Computed values

compound & symmetry & system & theory & remark & result \\
\hline
diamond cubic Si & Fd-3m & interstitial H, in its lowest form at each charge & DFT (r2SCAN) & - & minimum principal component of the elastic dipole tensor, charge state +1, Fermi level at the valence band maximum (positive for expansion) 4.1 eV; middle eigenvalue of the elastic dipole tensor, charge state +1, E$_F$ at the valence band maximum (positive for lattice expansion) 4.1 eV; highest principal component of the elastic dipole tensor, P$_{max}$ (charge state +1, Fermi level at the valence band maximum, positive for expansion of the host) 8.6 eV \\
HfO2 & Pca21 & C on O's site next to Ti on Hf's site, in its lowest form at each charge & DD-r²SCAN & not checked against measurements & minimum principal component of the elastic dipole tensor, charge state -2, Fermi level at the valence band maximum (positive for expansion) 1.3 eV; middle eigenvalue of the elastic dipole tensor, charge state -2, E$_F$ at the valence band maximum (positive for lattice expansion) 7.1 eV; highest principal component of the elastic dipole tensor, P$_{max}$ (charge state -2, Fermi level at the valence band maximum, positive for expansion of the host) 11.2 eV \\
4H-carborundum & - & pair made of a Si-site vacancy and Ga incorporated on the Si sublattice, in the lowest-energy configuration along its migration path & hybrid DFT (HSE06) & a rival form or path lies close; the pair may not be bound; the supercell may bias an open shell's anisotropy; not checked against measurements & minimum principal component of the elastic dipole tensor, charge state -1, Fermi level at the valence band maximum (positive for expansion) -21.4 eV; middle eigenvalue of the elastic dipole tensor, charge state -1, E$_F$ at the valence band maximum (positive for lattice expansion) -5.8 eV; highest principal component of the elastic dipole tensor, P$_{max}$ (charge state -1, Fermi level at the valence band maximum, positive for expansion of the host) 6.9 eV \\
wurtzite aluminium nitride & P6$_3$mc & pair made of a N-site vacancy and an Al-site vacancy, energetically preferred configuration in each charge state & DFT (r2SCAN) & not checked against measurements & minimum principal component of the elastic dipole tensor, charge state -2, Fermi level at the valence band maximum (positive for expansion) -12.9 eV; middle eigenvalue of the elastic dipole tensor, charge state -2, E$_F$ at the valence band maximum (positive for lattice expansion) 9.1 eV; highest principal component of the elastic dipole tensor, P$_{max}$ (charge state -2, Fermi level at the valence band maximum, positive for expansion of the host) 12.2 eV \\
alpha-aluminum(III) oxide & - & Zn incorporated on the Al sublattice, energetically preferred configuration in each charge state & HSEsol & the supercell may bias an open shell's anisotropy; not checked against measurements & P$_{min}$ (q = 0), lowest principal value of the elastic dipole tensor P$_{ij}$ (P > 0 for expansion) 4.7 eV; intermediate eigenvalue of the elastic dipole tensor in charge state 0 (positive for lattice expansion) 5.2 eV; largest principal value of the elastic dipole tensor in charge state 0 (positive for lattice expansion) 9.7 eV \\
wurtzite gallium mononitride & P6$_3$mc & Pt incorporated on the Ga sublattice, energetically preferred configuration in each charge state & DD-r²SCAN & not checked against measurements & P$_{min}$ (q = 0), lowest principal value of the elastic dipole tensor P$_{ij}$ (P > 0 for expansion) 7.6 eV; intermediate eigenvalue of the elastic dipole tensor in charge state 0 (positive for lattice expansion) 7.6 eV; largest principal value of the elastic dipole tensor in charge state 0 (positive for lattice expansion) 8.8 eV \\